Task: estimate the GGA-PBEsol result for RuCoNi2Al4 [Pmm2, No. 25].
Answer: a-axis lattice constant 2.973 Å, lattice parameter b 4.023 Å, unit-cell parameter c 8.044 Å, mass per unit volume 6.649 g/cm^3, ⟨dNN⟩ 2.470 Å and average distance from Ru to its 8 nearest neighbors 2.514 Å

Q: What does r2SCAN+rVV10 give for W2SeTe3 [Cm]?
A: The a-axis lattice constant is 28.71 Å, the lattice parameter b is 3.477 Å, the unit-cell parameter c is 6.019 Å, the mass per unit volume is 9.368 g/cm^3, the ⟨dNN⟩ is 2.628 Å and the β (conventional cell) is 101.9 °.

Task: estimate the r²SCAN result for In6PSb5 [C2, No. 5].
Answer: a-axis lattice constant 14.40 Å, lattice parameter b 6.434 Å, unit-cell parameter c 9.128 Å, mass per unit volume 5.498 g/cm^3, ⟨dNN⟩ 2.724 Å and β (conventional cell) 108.4 °

Q: What does HSE give for AgCdInSe3 [Cm]?
A: The a-axis lattice constant is 14.33 Å, the lattice parameter b is 4.295 Å, the unit-cell parameter c is 6.174 Å, the mass per unit volume is 5.541 g/cm^3, the ⟨dNN⟩ is 2.603 Å and the β (conventional cell) is 115.5 °.